Simulation summary

| compound | system | method | remark | result |
|---|---|---|---|---|
| the gas-phase dissociation In(OEt) → In + OEt | - | r²SCAN-D4//ωB97X-D3(BJ) | not checked against measurements; a structure keeps a stray imaginary mode | bond dissociation energy (BDE) at 0 K 3.26 eV |
| the aqueous oxidation of the Si-H bond of Si(GeH3)2(SiH3)-H (a cluster model of SiGe) by HO2⁻ | 3 further explicit waters, etchant at 1 mol/L, multistep oxidation | ωB97M-V/SMD//B3LYP-D4 | this method missed its lab check | electronic energy of the reactant complex relative to the isolated reactants -32.3 kJ mol⁻¹; electronic energy of transition state 1 (silicon–oxygen bond formation) referenced to the infinitely separated reactants -23.5 kJ mol⁻¹; electronic energy ΔE of the addition intermediate referenced to the free reactants -38.4 kJ mol⁻¹; electronic energy of the exit-channel complex relative to the separated-reactant asymptote -463.7 kJ mol⁻¹ |
| otherwise hydrogen-covered silicon (001)-(2×1) surface | reaction AsH2C(CH3)3(g) → AsHC(CH3)3* + H* (dissociative adsorption) at the two atoms of one dimer (bare Ge and bare Ge), 2.36 nm² cell | transition-state theory on rev-vdW-DF2//r²SCAN+rVV10 | r2SCAN+rVV10 missed its lab check on barriers | log k (base 10, s⁻¹) referenced to the adsorbed state, T = 400 °C 8.5; log k (base 10, s⁻¹) referenced to the adsorbed state, T = 600 °C 9.5; log k (base 10, s⁻¹) referenced to the adsorbed state, T = 800 °C 10.1; log k (base 10, s⁻¹) referenced to the adsorbed state, T = 1000 °C 10.5 |
| CH<sub>3</sub>CHCH<sub>2</sub>(ads) → CH<sub>2</sub>CHCH<sub>2</sub>(ads) + H(ads) on CoSi(100) with mixed Co/Si termination | - | rev-vdW-DF2 | - | C-H bond length in the transition state (breaking bond) 1.58 Å; ν<sub>imag</sub> of the transition state (magnitude, slab frozen) 819 cm-1; total net Bader charge of the adsorbed species in the TS geometry -0.70 e; change in forward activation energy on including zero-point energy -0.13 eV |